{"compound": "cyclic surface species [C(C(CH)(CH₂))CCHC(CH₂)CHCH] on Ru(101̄5)", "method": "rev-vdW-DF2", "d(C_ads–Ru_surf), shortest [angstrom]": 2.04, "longest C-C bond length in the adsorbate [angstrom]": 1.49}